{"compound": "amorphous multicomponent oxide with In, Ga and Zn cations in a mole ratio of 1:3:2", "system": "O atom (bonded to 2 Ga and 1 Zn; 2.81 Å from the defect) at interstitial H (charge +1; as a hydroxyl; nearest metals Zn at 2.4 Å, In at 2.5 Å, Zn at 2.6 Å, Ga at 2.8 Å and Zn at 3.5 Å)", "method": "r²SCAN", "remark": "not checked against measurements; a learned potential made the glass; without the cell's charged background, about 0.2 eV higher per unit of positive charge; with the core hole its sign may differ", "initial-state O 1s binding energy relative to the average for oxygen in the defect-free film [eV]": 0.10, "change in the atom's initial-state O 1s binding energy on introducing the defect [eV]": 0.12}